Relaxed structures from a DFT study of these cases:
- a Si vacancy with added 2 H near the interface of nitrided SiO2 on 4H-SiC(11-20)
- a Si vacancy near the interface of nitrided SiO2 on 4H-SiC(11-20)

They can include metastable forms and reference structures, such as a clean host or a free molecule. Learned potentials proposed many of the starting structures, and made any amorphous part.

A periodic cell (C68H6N12O60Si106, charge +1, net moment 1 μB), relaxed in r2SCAN:
252
Lattice="10.6618 0 0 0 10.0772 0 0.2082 1.0451 27.3764" pbc="T T T"
Si 2.624 0.171 0.587
C 2.713 2.132 0.554
Si 0.937 2.882 0.624
Si 8.005 0.401 0.716
Si 9.938 5.387 0.671
Si 6.184 7.82 0.701
C 6.291 9.692 0.694
Si 6.259 2.856 0.773
N 0.863 4.644 0.843
Si 4.577 5.289 0.769
Si 0.923 7.843 0.759
N 0.994 9.606 0.842
N 7.843 2.152 0.901
N 6.201 4.608 0.891
N 4.612 7.04 0.903
N 9.997 7.137 0.891
C 0.03 2.129 2.124
C 8.922 4.669 2.117
C 7.191 7.174 2.145
C 3.606 9.661 2.122
Si 0.063 0.241 2.158
Si 5.363 0.266 2.19
C 5.337 2.149 2.238
Si 3.571 2.746 2.192
Si 8.901 2.779 2.165
C 3.57 4.643 2.213
Si 1.807 5.275 2.189
Si 7.153 5.287 2.188
C 1.861 7.155 2.21
Si 3.632 7.755 2.199
Si 8.966 7.801 2.169
C 8.95 9.702 2.15
Si 2.707 0.22 3.699
Si 8.057 0.25 3.723
C 2.683 2.12 3.721
C 8.052 2.153 3.743
Si 0.907 2.754 3.709
C 0.922 4.646 3.738
Si 9.809 5.285 3.714
C 9.816 7.186 3.742
Si 0.943 7.796 3.738
Si 6.284 7.801 3.721
C 0.926 9.688 3.731
C 6.274 9.693 3.722
Si 6.26 2.769 3.752
C 6.272 4.663 3.753
Si 4.482 5.276 3.751
C 4.504 7.177 3.762
Si 0.047 0.242 5.268
Si 5.381 0.242 5.261
C 5.37 2.137 5.284
C 10.7 2.135 5.267
Si 3.589 2.752 5.263
Si 8.927 2.764 5.277
C 3.592 4.643 5.285
C 8.926 4.653 5.267
Si 1.814 5.274 5.269
Si 7.152 5.285 5.279
C 1.827 7.171 5.274
C 7.16 7.179 5.27
Si 3.604 7.799 5.28
Si 8.935 7.802 5.272
C 3.601 9.687 5.26
C 8.932 9.691 5.272
C 2.706 2.134 6.816
C 8.037 2.139 6.824
Si 0.929 2.758 6.801
Si 6.26 2.763 6.813
C 0.929 4.646 6.812
C 6.262 4.652 6.822
Si 4.486 5.277 6.815
Si 9.816 5.282 6.804
C 4.489 7.174 6.829
C 9.819 7.176 6.815
Si 0.935 7.798 6.796
Si 6.262 7.803 6.798
C 0.935 9.687 6.817
C 6.264 9.69 6.807
Si 2.711 10.317 6.802
Si 8.041 10.323 6.807
C 10.702 2.134 8.349
Si 1.82 5.276 8.336
C 1.828 7.171 8.329
C 7.145 7.179 8.339
Si 8.921 7.8 8.34
Si 5.379 10.323 8.339
C 5.373 2.137 8.354
Si 3.598 2.76 8.352
Si 8.926 2.76 8.357
C 8.925 4.649 8.352
C 3.598 4.65 8.36
Si 7.15 5.284 8.351
Si 3.601 7.799 8.357
C 3.601 9.687 8.357
C 8.93 9.688 8.355
Si 10.705 10.321 8.351
Si 0.918 7.801 9.827
C 2.706 2.132 9.907
C 8.04 2.137 9.913
Si 0.926 2.747 9.883
Si 6.261 2.765 9.882
C 0.925 4.635 9.874
C 6.267 4.646 9.896
Si 4.496 5.273 9.892
Si 9.81 5.275 9.884
C 4.497 7.174 9.935
C 9.819 7.173 9.871
Si 6.267 7.818 9.884
C 0.936 9.686 9.906
C 6.268 9.698 9.884
Si 2.712 10.319 9.892
Si 8.051 10.32 9.894
C 7.283 7.113 11.262
C 1.791 7.169 11.328
C 10.713 2.123 11.436
C 5.378 2.169 11.427
Si 3.589 2.758 11.441
C 3.607 4.642 11.425
C 8.935 4.633 11.449
Si 1.823 5.254 11.381
Si 7.156 5.277 11.429
Si 3.539 7.819 11.408
Si 8.983 7.815 11.43
Si 5.391 10.349 11.403
Si 8.927 2.746 11.458
C 3.605 9.698 11.457
C 8.943 9.698 11.451
Si 10.72 10.31 11.458
Si 1.006 7.803 12.868
C 2.683 2.133 13.042
Si 0.906 2.707 12.995
Si 6.258 2.799 12.98
C 0.951 4.615 12.951
C 6.263 4.726 13.028
Si 4.436 5.236 13.003
Si 9.86 5.275 12.951
C 9.916 7.165 12.969
H 6.229 8.716 13.02
C 6.282 9.809 12.951
Si 2.716 10.341 12.999
Si 8.083 10.312 13.016
C 8.032 2.152 13.05
C 3.921 7.051 13.131
C 0.972 9.666 13.08
N 2.336 7.023 13.969
N 10.602 2.008 14.322
N 5.265 2.17 14.292
N 3.521 4.548 14.331
Si 1.953 5.285 14.355
N 9.035 9.596 14.359
Si 5.382 10.509 14.4
Si 3.66 2.823 14.495
Si 9.022 2.778 14.545
Si 7.279 5.372 14.504
N 7.463 7.104 14.504
Si 9.029 7.84 14.476
C 3.661 9.78 14.53
C 9.049 4.686 14.559
Si 10.623 10.337 14.575
Si 3.686 7.973 14.664
H 6.73 7.635 14.958
H 3.163 10.188 15.419
O 6.315 9.996 15.611
O 1.024 5.263 15.688
O 9.867 7.176 15.739
H 8.447 2.283 15.814
O 6.451 4.887 15.805
Si 10.066 5.548 15.914
O 3.166 2.484 16.022
O 4.211 7.405 16.055
O 0.49 9.89 16.076
O 4.177 4.673 17.14
Si 5.764 5.02 17.245
Si 6.459 10.013 17.2
Si 3.365 3.304 17.433
O 9.636 5.079 17.394
Si 4.724 7.603 17.597
O 7.867 9.367 17.57
O 6.459 1.439 17.717
Si 0.582 9.943 17.72
O 5.913 6.535 17.783
O 5.254 9.111 17.783
O 0.464 1.414 18.13
O 1.927 3.572 18.083
O 2.004 9.354 18.223
O 6.441 3.986 18.268
O 4.259 2.481 18.51
O 3.524 7.318 18.621
O 10.135 9.124 18.585
Si 5.868 2.546 18.716
Si 0.984 2.645 19.024
Si 9.924 5.017 18.992
Si 8.579 9.265 19.019
O 0.48 6.033 19.342
O 10.348 3.517 19.423
Si 2.757 8.519 19.403
O 7.907 7.993 19.751
O 8.645 5.475 19.878
O 8.297 10.557 19.961
O 3.9 9.408 20.102
O 6.341 2.288 20.214
O 1.861 2.147 20.278
O 1.772 7.935 20.539
Si 0.667 6.787 20.772
Si 8.434 6.842 20.751
Si 7.238 1.178 20.983
O 9.893 7.391 21.226
Si 4.567 9.812 21.518
O 6.162 10.134 21.47
Si 2.371 1.845 21.772
O 3.786 1.086 21.914
O 1.048 5.717 21.925
O 7.448 6.606 21.996
O 8.081 1.954 22.125
O 1.193 0.966 22.465
O 4.297 8.589 22.536
O 2.616 3.198 22.627
O 9.689 4.12 22.643
O 7.006 4.21 22.926
Si 8.336 3.278 23.041
Si 0.181 5.157 23.183
Si 6.833 5.788 23.274
O 5.298 6.303 23.536
Si 4.937 7.877 23.838
O 10.174 6.378 23.971
O 6.39 8.529 24.045
Si 1.024 10.837 24.063
Si 2.304 3.397 24.203
O 1.189 4.547 24.278
O 10.133 10.719 24.422
O 1.909 9.579 24.515
O 8.591 2.793 24.571
O 7.685 5.988 24.646
O 1.648 2.053 24.816
O 8.879 8.265 25.049
O 7.555 10.529 25.002
O 3.601 3.745 25.082
Si 9.087 6.666 25.11
O 4.006 8.214 25.132
Si 8.895 1.332 25.186
Si 7.423 8.94 25.19
Si 2.847 9.165 25.763
Si 4.038 3.994 26.612
O 9.518 6.121 26.573
O 6.891 8.403 26.613
O 3.387 10.486 26.609
O 9.166 1.311 26.774
O 5.589 3.474 26.823
H 0.398 3.612 26.77
O 4.103 5.623 26.838
O 1.88 8.364 26.787
H 5.96 11.084 27.179

A periodic cell (C68H6N12O60Si106, charge +2), relaxed in r2SCAN:
252
Lattice="10.6618 0 0 0 10.0772 0 0.2082 1.0451 27.3764" pbc="T T T"
Si 2.622 0.171 0.579
C 2.712 2.132 0.553
Si 0.936 2.881 0.618
Si 8.005 0.403 0.708
Si 9.934 5.387 0.664
Si 6.182 7.821 0.697
C 6.29 9.694 0.693
Si 6.258 2.858 0.767
N 0.86 4.643 0.847
Si 4.576 5.289 0.765
Si 0.921 7.843 0.753
N 0.994 9.605 0.845
N 7.841 2.152 0.903
N 6.199 4.609 0.893
N 4.611 7.04 0.907
N 9.996 7.137 0.896
C 0.028 2.129 2.125
C 8.921 4.67 2.118
C 3.604 9.662 2.123
Si 0.06 0.241 2.154
Si 5.361 0.268 2.184
C 5.335 2.15 2.238
Si 3.568 2.746 2.186
Si 8.899 2.78 2.16
C 3.569 4.644 2.214
Si 1.805 5.275 2.188
Si 7.152 5.288 2.185
C 1.858 7.155 2.213
C 7.188 7.175 2.153
Si 3.629 7.757 2.194
Si 8.964 7.804 2.166
C 8.947 9.703 2.15
Si 2.704 0.221 3.695
Si 8.056 0.252 3.718
C 2.681 2.12 3.721
C 8.05 2.153 3.744
Si 0.904 2.753 3.705
Si 6.257 2.77 3.749
C 0.919 4.645 3.74
Si 4.479 5.276 3.749
Si 9.806 5.284 3.711
C 9.813 7.185 3.744
Si 0.941 7.796 3.736
Si 6.278 7.805 3.718
C 0.924 9.688 3.733
C 6.271 9.694 3.724
C 6.271 4.664 3.754
C 4.501 7.177 3.766
Si 0.046 0.242 5.266
Si 5.377 0.245 5.256
C 5.368 2.137 5.284
C 10.698 2.134 5.269
Si 3.585 2.752 5.261
Si 8.924 2.763 5.274
C 3.59 4.643 5.286
C 8.924 4.652 5.268
Si 1.81 5.273 5.268
Si 7.149 5.282 5.279
C 1.824 7.17 5.277
C 7.157 7.177 5.285
Si 3.599 7.801 5.278
Si 8.932 7.806 5.271
C 3.598 9.688 5.262
C 8.929 9.691 5.272
C 2.704 2.135 6.818
C 8.034 2.138 6.825
Si 0.927 2.756 6.801
Si 6.257 2.761 6.81
C 0.927 4.645 6.814
C 6.259 4.651 6.822
Si 4.481 5.276 6.814
Si 9.815 5.277 6.802
C 4.48 7.173 6.835
C 9.818 7.174 6.815
Si 0.934 7.801 6.797
Si 6.245 7.813 6.798
C 0.933 9.687 6.82
C 6.259 9.691 6.81
Si 2.708 10.319 6.801
Si 8.041 10.323 6.804
Si 1.816 5.272 8.337
Si 7.152 5.271 8.349
C 1.819 7.169 8.334
Si 8.924 7.806 8.337
Si 5.374 10.329 8.336
C 5.37 2.14 8.354
C 10.701 2.133 8.352
Si 3.593 2.76 8.353
Si 8.925 2.755 8.356
C 8.924 4.644 8.352
C 3.597 4.651 8.362
C 7.154 7.168 8.35
Si 3.596 7.804 8.362
C 3.598 9.688 8.361
C 8.928 9.688 8.356
Si 10.706 10.322 8.351
Si 0.925 7.809 9.84
C 2.705 2.133 9.909
C 8.04 2.137 9.916
Si 0.925 2.746 9.886
Si 6.258 2.758 9.883
C 0.926 4.634 9.877
C 6.264 4.643 9.889
Si 4.49 5.269 9.894
Si 9.812 5.262 9.882
C 4.494 7.173 9.942
C 9.811 7.162 9.863
Si 6.244 7.84 9.883
C 0.935 9.688 9.91
C 6.266 9.707 9.884
Si 2.712 10.322 9.896
Si 8.053 10.323 9.894
C 7.327 7.1 11.197
C 1.791 7.17 11.332
C 10.715 2.125 11.441
C 5.377 2.17 11.428
Si 3.586 2.759 11.447
C 3.607 4.643 11.425
C 8.944 4.63 11.45
Si 1.822 5.254 11.386
Si 7.168 5.253 11.417
Si 3.536 7.823 11.418
Si 9.006 7.834 11.448
Si 5.386 10.353 11.408
Si 8.93 2.739 11.463
C 3.603 9.701 11.46
C 8.945 9.705 11.452
Si 10.727 10.314 11.467
Si 1.016 7.807 12.877
C 6.284 9.809 12.947
C 2.685 2.136 13.046
Si 0.908 2.708 13.004
Si 6.259 2.797 12.979
C 0.954 4.616 12.956
C 6.264 4.737 13.018
Si 4.431 5.241 13.005
Si 9.866 5.272 12.959
C 9.922 7.165 12.968
H 6.223 8.717 13.032
Si 2.718 10.345 13.008
Si 8.084 10.316 13.024
C 8.033 2.155 13.052
C 3.915 7.055 13.136
C 0.974 9.669 13.084
N 2.342 7.026 13.97
N 10.601 2.01 14.326
N 5.269 2.175 14.289
N 3.524 4.551 14.33
Si 1.956 5.288 14.364
N 9.038 9.599 14.357
Si 5.387 10.511 14.408
Si 3.662 2.826 14.503
Si 7.283 5.377 14.501
N 7.459 7.115 14.46
Si 9.03 7.847 14.478
C 3.664 9.784 14.534
Si 9.023 2.78 14.554
C 9.05 4.689 14.56
Si 10.628 10.34 14.587
Si 3.69 7.977 14.676
H 6.731 7.637 14.935
H 3.17 10.193 15.427
O 6.328 9.993 15.604
O 1.021 5.274 15.689
O 9.853 7.177 15.738
H 8.441 2.285 15.818
O 6.442 4.907 15.791
Si 10.064 5.55 15.926
O 3.17 2.485 16.024
O 4.219 7.399 16.056
O 0.495 9.884 16.076
O 4.179 4.673 17.133
Si 5.765 5.022 17.245
Si 6.465 10.012 17.2
Si 3.368 3.305 17.442
O 9.63 5.08 17.398
Si 4.727 7.603 17.603
O 7.872 9.363 17.568
O 6.459 1.442 17.702
Si 0.587 9.942 17.728
O 5.919 6.536 17.782
O 5.253 9.114 17.771
O 0.465 1.416 18.119
O 1.927 3.572 18.08
O 6.452 3.983 18.249
O 2.011 9.355 18.223
O 4.267 2.484 18.512
O 3.523 7.316 18.617
O 10.138 9.119 18.582
Si 5.877 2.546 18.712
Si 0.982 2.643 19.023
Si 9.921 5.014 19.001
Si 8.583 9.26 19.022
O 0.478 6.03 19.343
O 10.345 3.512 19.418
Si 2.76 8.517 19.407
O 7.908 7.988 19.747
O 8.64 5.471 19.882
O 8.302 10.555 19.958
O 3.91 9.399 20.1
O 6.356 2.289 20.206
O 1.861 2.14 20.272
O 1.771 7.935 20.537
Si 0.667 6.786 20.774
Si 8.433 6.84 20.755
Si 7.244 1.177 20.983
O 9.892 7.389 21.227
Si 4.572 9.811 21.517
O 6.166 10.135 21.468
Si 2.371 1.841 21.767
O 3.787 1.085 21.906
O 1.05 5.716 21.926
O 7.446 6.608 21.999
O 8.085 1.952 22.126
O 1.194 0.961 22.462
O 4.299 8.592 22.54
O 2.614 3.195 22.621
O 9.69 4.12 22.643
O 7.007 4.207 22.926
Si 8.337 3.277 23.04
Si 0.183 5.155 23.182
Si 6.832 5.785 23.273
O 5.298 6.3 23.539
Si 4.938 7.875 23.837
O 10.178 6.376 23.973
O 6.391 8.528 24.051
Si 1.024 10.834 24.058
Si 2.302 3.393 24.197
O 1.188 4.543 24.28
O 10.134 10.715 24.424
O 1.905 9.574 24.517
O 8.591 2.792 24.572
O 7.684 5.986 24.647
O 1.651 2.048 24.815
O 7.556 10.527 25.016
O 3.599 3.742 25.078
Si 9.086 6.662 25.104
O 4.01 8.21 25.137
O 8.883 8.263 25.055
Si 8.897 1.331 25.183
Si 7.427 8.937 25.19
Si 2.848 9.161 25.757
Si 4.037 3.995 26.603
O 9.515 6.119 26.575
O 6.897 8.398 26.619
O 3.387 10.481 26.611
O 9.171 1.314 26.776
O 5.587 3.474 26.824
H 0.392 3.61 26.769
O 4.099 5.622 26.84
O 1.883 8.361 26.79
H 5.961 11.082 27.176

A periodic cell (C68H6N12O60Si106, charge +4), relaxed in r2SCAN:
252
Lattice="10.6618 0 0 0 10.0772 0 0.2082 1.0451 27.3764" pbc="T T T"
Si 2.639 0.169 0.549
C 2.722 2.127 0.544
Si 0.938 2.869 0.602
Si 9.938 5.385 0.646
Si 8.023 0.402 0.695
Si 6.262 2.858 0.749
Si 4.58 5.291 0.743
Si 0.937 7.833 0.739
Si 6.201 7.817 0.68
C 6.302 9.692 0.691
N 7.841 2.15 0.913
N 0.862 4.631 0.857
N 6.201 4.607 0.899
N 4.63 7.039 0.91
N 10.015 7.131 0.905
N 1.016 9.595 0.865
C 0.037 2.122 2.129
C 8.937 4.665 2.123
C 3.61 9.657 2.125
Si 0.073 0.238 2.157
Si 5.376 0.267 2.177
C 5.346 2.147 2.238
Si 3.564 2.742 2.169
Si 8.898 2.779 2.16
C 3.584 4.639 2.211
Si 1.806 5.271 2.185
Si 7.157 5.29 2.179
C 1.87 7.148 2.223
C 7.2 7.171 2.155
Si 3.643 7.757 2.181
Si 8.981 7.802 2.164
C 8.957 9.698 2.158
Si 2.72 0.218 3.696
Si 8.07 0.248 3.724
C 2.696 2.114 3.718
Si 0.901 2.748 3.708
C 0.935 4.636 3.75
Si 4.479 5.274 3.746
Si 9.808 5.282 3.712
Si 0.957 7.791 3.745
Si 6.296 7.801 3.717
C 0.935 9.678 3.748
C 6.277 9.688 3.725
C 8.06 2.148 3.752
Si 6.254 2.769 3.75
C 6.287 4.659 3.758
C 4.512 7.17 3.765
C 9.825 7.177 3.753
Si 0.06 0.236 5.283
Si 5.392 0.239 5.267
C 0.049 2.127 5.277
C 5.378 2.131 5.29
Si 3.584 2.75 5.267
Si 8.925 2.76 5.287
C 3.607 4.637 5.289
C 8.943 4.646 5.278
Si 1.814 5.269 5.283
Si 7.154 5.282 5.287
C 1.833 7.163 5.295
C 7.167 7.172 5.285
Si 3.613 7.797 5.281
Si 8.948 7.8 5.284
C 3.607 9.683 5.266
C 8.937 9.684 5.285
C 2.714 2.131 6.822
C 8.046 2.131 6.836
Si 0.929 2.755 6.822
Si 6.262 2.76 6.823
C 0.941 4.64 6.83
C 6.274 4.647 6.831
Si 4.486 5.274 6.825
Si 9.822 5.275 6.823
C 4.491 7.17 6.832
C 9.829 7.167 6.832
Si 0.946 7.796 6.825
Si 6.261 7.805 6.81
C 0.942 9.681 6.837
C 6.271 9.685 6.817
Si 2.718 10.316 6.815
Si 8.055 10.316 6.826
Si 5.381 10.324 8.345
C 5.377 2.135 8.361
C 10.712 2.128 8.369
Si 3.594 2.763 8.371
Si 8.934 2.75 8.374
C 3.606 4.649 8.366
C 8.938 4.638 8.37
Si 1.821 5.272 8.369
Si 7.162 5.267 8.365
C 1.824 7.168 8.368
C 7.173 7.163 8.355
Si 3.606 7.804 8.367
Si 8.945 7.798 8.367
C 3.605 9.69 8.365
C 8.943 9.681 8.377
Si 10.722 10.315 8.383
C 2.708 2.14 9.92
C 8.041 2.127 9.922
Si 0.929 2.754 9.916
Si 6.266 2.761 9.89
C 0.942 4.642 9.908
C 6.27 4.643 9.9
Si 9.824 5.25 9.915
Si 4.491 5.277 9.905
C 9.824 7.149 9.902
C 4.503 7.18 9.908
Si 0.964 7.803 9.917
Si 6.249 7.831 9.881
C 0.951 9.684 9.936
C 6.278 9.701 9.891
Si 2.722 10.327 9.914
Si 8.065 10.315 9.919
C 7.34 7.09 11.204
C 5.369 2.204 11.437
C 3.62 4.669 11.441
Si 7.169 5.229 11.445
Si 1.832 5.273 11.448
C 1.847 7.183 11.426
Si 5.37 10.373 11.377
C 10.712 2.127 11.46
Si 8.928 2.72 11.472
Si 3.567 2.787 11.475
C 8.944 4.613 11.471
Si 3.622 7.815 11.453
Si 9.024 7.822 11.499
C 3.614 9.714 11.466
C 8.966 9.692 11.466
Si 0.091 10.314 11.504
C 6.332 10.134 12.938
Si 0.899 2.736 13.039
Si 6.237 2.806 13.015
C 0.948 4.635 12.992
C 6.285 4.701 13.031
Si 4.486 5.313 13.005
Si 9.862 5.266 12.997
C 4.5 7.189 12.988
C 9.91 7.159 12.993
H 5.55 7.519 12.953
Si 1.024 7.797 13.007
Si 2.723 10.364 13.033
C 8 2.116 13.072
C 2.676 2.167 13.058
C 0.975 9.686 13.097
Si 8.166 10.262 13.063
N 10.579 2.006 14.338
N 5.226 2.232 14.321
N 3.505 4.658 14.312
N 2.045 7.123 14.257
Si 1.904 5.388 14.443
N 9.063 9.57 14.393
Si 3.624 2.923 14.522
Si 7.271 5.357 14.529
N 7.449 7.109 14.46
Si 9.034 7.809 14.525
Si 3.623 7.85 14.506
C 3.681 9.723 14.494
Si 5.346 10.565 14.471
Si 9.013 2.758 14.622
C 9.024 4.658 14.576
Si 10.655 10.335 14.621
H 6.711 7.616 14.941
H 3.175 10.064 15.412
O 6.383 10.065 15.579
O 0.967 5.109 15.748
O 6.425 4.882 15.804
O 9.832 7.112 15.773
H 8.417 2.242 15.866
O 4.29 7.333 15.876
O 3.11 2.543 16.014
Si 10.043 5.485 15.982
O 0.51 9.883 16.094
O 4.148 4.677 17.135
Si 6.429 10.003 17.194
Si 5.733 5.024 17.261
O 9.54 5.021 17.427
Si 4.666 7.586 17.449
Si 3.321 3.324 17.463
O 5.159 9.113 17.618
O 7.811 9.318 17.582
O 6.417 1.423 17.724
O 5.872 6.552 17.75
Si 0.569 9.961 17.756
O 0.394 1.441 18.096
O 1.885 3.58 18.109
O 6.412 3.978 18.265
O 1.998 9.441 18.286
O 3.417 7.314 18.416
O 4.226 2.481 18.508
O 10.108 9.116 18.564
Si 5.836 2.538 18.727
Si 0.931 2.638 19.03
Si 9.863 4.987 19.03
Si 8.557 9.251 19.024
O 0.427 6.009 19.321
Si 2.766 8.475 19.351
O 10.298 3.495 19.461
O 7.904 7.988 19.781
O 8.599 5.46 19.922
O 8.282 10.562 19.936
O 3.999 9.232 20.059
O 6.314 2.271 20.221
O 1.811 2.101 20.26
O 1.795 7.875 20.491
Si 0.667 6.757 20.747
Si 8.433 6.84 20.781
Si 7.224 1.16 20.975
O 9.905 7.37 21.238
Si 4.586 9.734 21.476
O 6.171 10.097 21.469
Si 2.363 1.784 21.73
O 3.758 0.996 21.805
O 1.054 5.678 21.897
O 7.461 6.614 22.042
O 8.069 1.923 22.129
O 1.189 0.927 22.463
O 2.654 3.124 22.601
O 9.689 4.089 22.631
O 4.3 8.562 22.555
O 7.009 4.187 22.935
Si 8.336 3.251 23.024
Si 0.193 5.118 23.15
Si 6.839 5.761 23.283
O 5.308 6.273 23.571
Si 4.953 7.849 23.836
O 10.203 6.33 23.977
O 6.402 8.512 24.061
Si 1.037 10.806 24.052
Si 2.319 3.349 24.159
O 1.202 4.493 24.245
O 1.911 9.541 24.523
O 10.155 10.684 24.452
O 8.601 2.772 24.567
O 7.689 5.956 24.669
O 1.682 2.011 24.818
O 3.607 3.724 25.062
Si 9.099 6.63 25.081
O 8.906 8.233 25.055
O 7.577 10.505 25.059
Si 8.915 1.319 25.176
O 4.039 8.187 25.158
Si 7.453 8.911 25.18
Si 2.869 9.136 25.739
Si 4.045 3.992 26.569
O 9.521 6.104 26.577
O 6.933 8.376 26.628
O 3.403 10.461 26.614
O 9.199 1.327 26.783
O 5.591 3.471 26.82
H 0.388 3.6 26.759
O 4.099 5.617 26.835
O 1.915 8.343 26.804
H 5.991 11.071 27.158
